Simulation summary

pristine TiC(100), ordered monolayer of the carboxylic acid C7H6O2 (R-COOH → RCOO* + ½ H2, R = phenyl), 4.29 molecules per nm², 2 per cell by optB88-vdW on rev-vdW-DF2 geometries (remark: not checked against measurements; noisy by about 0.05 eV) => work function Φ of the uncoated substrate 4.69 eV